First-principles data

At the r2SCAN on r2SCAN+rVV10 geometries level, a Cl atom (no bond to the surface; accepting 3 H bonds from N) of reacted HCl (split into Cl (with no bond to the surface) and H (on N)) on amorphous Si₃N₄ with NH₂ and NH surface densities of 4.3 and 4.3 nm⁻², respectively (adsorption density 0.86 nm⁻²) (remark: one small patch, and a learned potential made the glass; the surface is metastable, as it has a lower form; other products may be lower) shows a Bader charge of Cl (ground state) of -0.80 e, a Bader charge of Cl (with the core hole, counting its charge) of 0.02 e and an adsorbate's gain of Bader electrons with the core hole (which overstates the charge transfer) of 0.18.
According to r2SCAN on r2SCAN+rVV10 geometries, a Cl atom (in ClH2Si; bonded to Si, and to Ta of the surface) of reacted SiH2Cl2 (split into ClH2Si (on Ta) and Cl (on Ta)) on bare cubic TaN(100), distorted (coverage 0.65 per nm²) (remark: the thin slab distorts; the surface is metastable, as it has a lower form; other products may be lower) has a Bader charge of Cl (ground state) of -0.73 e, a Bader charge of Cl (with the core hole, counting its charge) of -0.08 e and an adsorbate's gain of Bader electrons with the core hole (which overstates the charge transfer) of 0.50.
At the r2SCAN on r2SCAN+rVV10 geometries level, a Cl atom (bonded to Mo, and to 2 Mo of the surface; one of 2 alike) of intact adsorbed MoCl5 on p(2×1)-O/Mo(110) (0.5 ML, threefold hollow) (adsorption density 0.89 nm⁻²) (remark: partly dissociated, with a bond stretched by over 18%; at best metastable, as a reacted form is lower) shows a Bader charge of Cl (ground state) of -0.59 e, a Bader charge of Cl (with the core hole, counting its charge) of -0.06 e, an adsorbate's gain of Bader electrons with the core hole (which overstates the charge transfer) of 0.60 and a range of the initial-state Cl 2p3/2 shifts over the like atoms (highest less lowest) of 0.23 eV.
At the r2SCAN on r2SCAN+rVV10 geometries level, a Cl atom (in Cl3Hf; bonded to Hf; Cl-Hf 2.32 Å) of the adsorbed product of the step HfCl4 → HfCl3* + Cl* on C-type (bixbyite) In₂O₃(111) without adsorbates (adsorption density 0.56 nm⁻²) (remark: the product may have lower forms) shows a Bader charge of Cl (ground state) of -0.60 e, a Bader charge of Cl (with the core hole, counting its charge) of 0.11 e and an adsorbate's gain of Bader electrons with the core hole (which overstates the charge transfer) of 0.21.
At the r2SCAN on r2SCAN+rVV10 geometries level, a Cl atom (bonded to Nb) of intact adsorbed NbCl5 on clean Rh(111) surface (adsorption density 1.01 nm⁻²) (remark: at best metastable, as a reacted form is lower) shows a Bader charge of Cl (ground state) of -0.55 e.
At the r2SCAN on r2SCAN+rVV10 geometries level, a Cl atom (bonded to Ti, and to Al of the surface; one of 4 alike) of intact adsorbed TiCl4 on pristine AlN(101̄0) (adsorption density 1.08 nm⁻²) (remark: partly dissociated, with a bond stretched by over 18%) shows a Bader charge of Cl (ground state) of -0.76 e, a Bader charge of Cl (with the core hole, counting its charge) of -0.03 e, an adsorbate's gain of Bader electrons with the core hole (which overstates the charge transfer) of 0.24 and a range of the initial-state Cl 2p3/2 shifts over the like atoms (highest less lowest) of 0.20 eV.
According to r2SCAN on r2SCAN+rVV10 geometries, a Cl atom (bonded to Si of the surface; one of 3 alike) of reacted GaCl3 (split into Ga (on Si) and 3 × Cl (on Si)) on pristine p(2×2)-reconstructed Si(100) with buckled dimers (adsorption density 0.85 nm⁻²) (remark: other products may be lower) has a Bader charge of Cl (ground state) of -0.76 e, a Bader charge of Cl (with the core hole, counting its charge) of -0.05 e, an adsorbate's gain of Bader electrons with the core hole (which overstates the charge transfer) of 0.22 and a range of the initial-state Cl 2p3/2 shifts over the like atoms (highest less lowest) of 0.29 eV.
According to r2SCAN on r2SCAN+rVV10 geometries, a Cl atom (bonded to Ge of the surface) of the adsorbed product of the step HfCl4 → HfCl3* + Cl* on bare Ge(100), with buckled dimers (p(2×2)) (coverage 0.78 per nm²) (remark: the product may have lower forms) has a Bader charge of Cl (ground state) of -0.57 e, a Bader charge of Cl (with the core hole, counting its charge) of 0.07 e and an adsorbate's gain of Bader electrons with the core hole (which overstates the charge transfer) of 0.29.
At the r²SCAN level, a chlorine substitutional on oxygen paired with fluorine at an interstitial site (Cl_O–Fᵢ) in monoclinic zirconium oxide (P2₁/c, No. 14) (charge 0, on the O site with 3 Zr at 2.05 to 2.16 Å, atom: Cl with 4 Zr at 2.48 to 2.90 Å, 1 F at 2.54 Å and 9 O at 2.55 to 3.02 Å, part of the defect) shows a Bader charge of Cl (ground state) of -0.68 e.
At the r2SCAN on r2SCAN+rVV10 geometries level, a Cl atom (bonded to Mo; one of 2 alike) of intact adsorbed MoOCl4 on clean (0001)-oriented α-Al₂O₃ surface (adsorption density 0.73 nm⁻²) (remark: partly dissociated, with a bond stretched by over 18%; a bond of the surface opens) shows a Bader charge of Cl (ground state) of -0.42 e and a range of the initial-state Cl 2p3/2 shifts over the like atoms (highest less lowest) of 0.32 eV.
At the r2SCAN on r2SCAN+rVV10 geometries level, a Cl atom (in Cl4Mo; bonded to Mo, and to Ni of the surface) of reacted MoCl5 (split into Cl4Mo (on Ni and Si) and Cl (on Si)) on NiSi(010) (clean surface, Pnma indexing, b = shortest axis) (adsorption density 0.89 nm⁻²) (remark: the thin slab distorts; the surface is metastable, as it has a lower form; other products may be lower) shows a Bader charge of Cl (ground state) of -0.57 e, a Bader charge of Cl (with the core hole, counting its charge) of -0.02 e and an adsorbate's gain of Bader electrons with the core hole (which overstates the charge transfer) of 0.65.
According to r2SCAN on r2SCAN+rVV10 geometries, a Cl atom (bonded to Cl; one of 2 alike) of gaseous chlorine (Cl2) (isolated molecule) has a Bader charge of Cl (ground state) of 0.00 e and a Bader charge of Cl (with the core hole, counting its charge) of 0.52 e.
According to r2SCAN on r2SCAN+rVV10 geometries, a Cl atom (in Cl4Ta; bonded to Ta, and to W of the surface; one of 3 alike) of reacted TaCl5 (split into Cl4Ta (on W) and Cl (on W)) on clean W(110) surface (adsorption density 0.88 nm⁻²) (remark: other products may be lower) has a Bader charge of Cl (ground state) of -0.61 e, a Bader charge of Cl (with the core hole, counting its charge) of -0.06 e, an adsorbate's gain of Bader electrons with the core hole (which overstates the charge transfer) of 0.69 and a range of the initial-state Cl 2p3/2 shifts over the like atoms (highest less lowest) of 0.27 eV.
According to r2SCAN on r2SCAN+rVV10 geometries, a Cl atom (in CH3Cl2Si; bonded to Si, and to Si of the surface) of reacted SiMeCl3 (split into CH3Cl2Si (on Co and Si) and Cl (on Co and Si)) on adsorbate-free (111) surface of CoSi₂ with Si/Co/Si as its top three atomic layers (adsorption density 0.91 nm⁻²) (remark: other products may be lower) has a Bader charge of Cl (ground state) of -0.73 e, a Bader charge of Cl (with the core hole, counting its charge) of -0.09 e and an adsorbate's gain of Bader electrons with the core hole (which overstates the charge transfer) of 0.56.
According to r2SCAN on r2SCAN+rVV10 geometries, a Cl atom (bonded to Si of the surface) of reacted HfCl4 (split into Cl3Hf (on O) and Cl (on Si)) on dried amorphous SiO₂ surface with strained, exposed Si and a free OH density of 1.4 nm⁻² (adsorption density 0.69 nm⁻²) (remark: one small patch, and a learned potential made the glass; the surface is metastable, as it has a lower form; other products may be lower) has a Bader charge of Cl (ground state) of -0.76 e, a Bader charge of Cl (with the core hole, counting its charge) of 0.05 e and an adsorbate's gain of Bader electrons with the core hole (which overstates the charge transfer) of 0.17.
At the r2SCAN on r2SCAN+rVV10 geometries level, a Cl atom (in Cl2HMoO; bonded to Mo; one of 2 alike) of reacted MoO2Cl2 (split into Cl2HMoO (with H from the slab, on Ge) and O (on Si)) on Si₀.₅Ge₀.₅(100)-(2×1) with the dangling bond of every dimer atom saturated by one H (adsorption density 0.82 nm⁻²) (remark: one random arrangement of the alloy; other products may be lower) shows a Bader charge of Cl (ground state) of -0.49 e and a range of the initial-state Cl 2p3/2 shifts over the like atoms (highest less lowest) of 0.05 eV.
According to r2SCAN on r2SCAN+rVV10 geometries, a Cl atom (in Cl4Si2; bonded to Si, and to Ru of the surface; Cl-Si 2.13 Å, Cl-surface Ru 2.55 Å) of reacted Si2Cl6 (split into Cl4Si2 (on O and Ru) and 2 × Cl (on Ru)) on (2×2)-O_hcp/Ru(0001) at θ_O = 0.25 (adsorption density 0.99 nm⁻²) (remark: other products may be lower) has a Bader charge of Cl (ground state) of -0.68 e, a Bader charge of Cl (with the core hole, counting its charge) of -0.08 e and an adsorbate's gain of Bader electrons with the core hole (which overstates the charge transfer) of 0.59.
According to r2SCAN on r2SCAN+rVV10 geometries, a Cl atom (in Cl3Sn; bonded to Sn, and to Ir of the surface; one of 3 alike) of reacted SnCl4 (split into Cl3Sn (on Ir) and Cl (on Ir)) on bare Ir(111) (coverage 0.98 per nm²) (remark: other products may be lower) has a Bader charge of Cl (ground state) of -0.49 e, a Bader charge of Cl (with the core hole, counting its charge) of 0.00 e, an adsorbate's gain of Bader electrons with the core hole (which overstates the charge transfer) of 0.65 and a range of the initial-state Cl 2p3/2 shifts over the like atoms (highest less lowest) of 0.27 eV.
At the r²SCAN level, an extra Cl atom in amorphous Ta2N (in one cell, at the highest saddle of the easiest endless path, with nearby atoms Ta 2.34, Ta 2.38, Ta 2.46, Ta 2.48, Ta 2.57, N 2.68, Ta 2.77, Ta 2.89 Å away) (remark: a learned potential made the glass) shows a Bader charge of Cl of -1.05 e, a rough partial volume of Cl of 17.2 Å³ and a largest displacement of a host atom (one of Ta) of 0.71 Å.
At the r2SCAN on r2SCAN+rVV10 geometries level, a Cl atom (in Cl4Mo; bonded to Mo, and to 3 Co of the surface) of reacted MoCl5 (split into Cl4Mo (on Co) and Cl (on Co)) on clean Co(0001) surface (adsorption density 1.19 nm⁻²) (remark: other products may be lower) shows a Bader charge of Cl (ground state) of -0.58 e, a Bader charge of Cl (with the core hole, counting its charge) of -0.06 e and an adsorbate's gain of Bader electrons with the core hole (which overstates the charge transfer) of 0.66.
According to r2SCAN on r2SCAN+rVV10 geometries, a Cl atom (bonded to Hf) of intact adsorbed HfCl4 on bare amorphous InGaZnO4 (coverage 0.86 per nm²) (remark: one small patch, and a learned potential made the glass) has a Bader charge of Cl (ground state) of -0.59 e, a Bader charge of Cl (with the core hole, counting its charge) of 0.11 e and an adsorbate's gain of Bader electrons with the core hole (which overstates the charge transfer) of 0.24.
At the r2SCAN on r2SCAN+rVV10 geometries level, a Cl atom (bonded to Hf) of intact adsorbed HfCp2Cl2 on clean Cu(111) surface (adsorption density 1.14 nm⁻²) (remark: the hole is probably overscreened in this small cell; a charge-transfer final state, so the main line may lie higher) shows a Bader charge of Cl (with the core hole, counting its charge) of -0.01 e and an adsorbate's gain of Bader electrons with the core hole (which overstates the charge transfer) of 0.76.
At the r2SCAN on r2SCAN+rVV10 geometries level, a Cl atom (in C3H7Cl2Si; bonded to Si; one of 2 alike) of reacted Si(nPr)Cl3 (split into C3H7Cl2Si (on O) and Cl (on Hf)) on non-crystalline HfO₂ carrying 6.7 OH per nm² of surface (adsorption density 0.84 nm⁻²) (remark: one small patch, and a learned potential made the glass; other products may be lower) shows a Bader charge of Cl (ground state) of -0.77 e, a Bader charge of Cl (with the core hole, counting its charge) of 0.01 e and an adsorbate's gain of Bader electrons with the core hole (which overstates the charge transfer) of 0.11.
At the r2SCAN on r2SCAN+rVV10 geometries level, a Cl atom (in ClMoO2; bonded to Mo, and to Ga of the surface) of the adsorbed product of the step MoO2Cl2 → MoO2Cl* + Cl* on pristine GaN(101̄0) (adsorption density 1.01 nm⁻²) (remark: the product may have lower forms) shows a Bader charge of Cl (ground state) of -0.57 e, a Bader charge of Cl (with the core hole, counting its charge) of 0.06 e and an adsorbate's gain of Bader electrons with the core hole (which overstates the charge transfer) of 0.35.
At the r2SCAN on r2SCAN+rVV10 geometries level, a Cl atom (bonded to Mo; one of 2 alike) of intact adsorbed MoOCl4 on TiN(111), with a full layer of O in the places of the next N, and H on one O in three (coverage 1.08 per nm²) (remark: an idealized termination; a bond of the surface opens) shows a Bader charge of Cl (ground state) of -0.52 e and a range of the initial-state Cl 2p3/2 shifts over the like atoms (highest less lowest) of 0.25 eV.
At the r2SCAN on r2SCAN+rVV10 geometries level, a Cl atom (bonded to Al, and to Mg of the surface; one of 2 alike) of intact adsorbed AlCl3 on pristine MgO(100) (adsorption density 0.71 nm⁻²) shows a Bader charge of Cl (ground state) of -0.83 e, a Bader charge of Cl (with the core hole, counting its charge) of -0.02 e and an adsorbate's gain of Bader electrons with the core hole (which overstates the charge transfer) of 0.12.
According to r2SCAN on r2SCAN+rVV10 geometries, a Cl atom (bonded to Al and 2 Ru of the surface) of adsorbed atomic Cl on pristine RuAl(110) (adsorption density 1.00 nm⁻²) has a Bader charge of Cl (ground state) of -0.64 e, a Bader charge of Cl (with the core hole, counting its charge) of -0.12 e and an adsorbate's gain of Bader electrons with the core hole (which overstates the charge transfer) of 0.48.
According to r2SCAN on r2SCAN+rVV10 geometries, a Cl atom (in Cl3Hf; bonded to Hf; accepting an H bond from O; one of 3 alike) of the adsorbed product of the step O-H* + HfCl4 → O-HfCl3* + HCl on hydroxylated rutile SnO2(110), with 4.7 terminal OH and 4.7 bridging OH per nm² (adsorption density 0.78 nm⁻²) (remark: the product may have lower forms) has a Bader charge of Cl (ground state) of -0.67 e, a Bader charge of Cl (with the core hole, counting its charge) of 0.07 e, an adsorbate's gain of Bader electrons with the core hole (which overstates the charge transfer) of 0.19 and a range of the initial-state Cl 2p3/2 shifts over the like atoms (highest less lowest) of 0.26 eV.
According to r²SCAN, chlorine at an interstitial site (Clᵢ) in platinum dialuminide (PtAl₂) (Fm3̄m, No. 225) (other low-energy Cl position, neighbors Al ×2 and Pt ×2, 1.57 Å to the nearest regular Al lattice site, off-site host Al) has a Bader charge of Cl of -0.85 e and a Bader volume of Cl of 19.4 Å³.
At the r²SCAN level, an extra Cl atom in amorphous Ta36Si14N50 (in one cell, at the most stable site, with nearby atoms Ta 2.62, Ta 2.82, Si 2.86, N 2.87, N 2.89, N 2.90, Ta 2.95, Ta 2.97, Ta 3.25 Å away) (remark: a most stable site has a host atom moved to another place, and a lower one may have been missed; a learned potential made the glass) shows a Bader charge of Cl of -0.73 e, a rough partial volume of Cl of 0.7 Å³ and a largest displacement of a host atom (one of Si) of 1.96 Å.
At the r²SCAN level, Cl trapped at a vacancy of Co in CoAl (Pm-3m) (Cl next to 8 Al and 5 Co) (remark: run without spin, though r2SCAN would give the crystal moments) shows a Bader charge of Cl of -1.24 e and a Bader volume of Cl of 16.5 Å³.
At the r²SCAN level, migration of the chlorine interstitial in scandium trialuminide (Al₃Sc) (Pm3̄m, No. 221) (highest-energy transition state of 3D migration, Cl with 3 Al and 2 Sc neighbors, host Al off-site) shows a Bader charge of Cl of -1.40 e and a Bader volume of Cl of 19.2 Å³.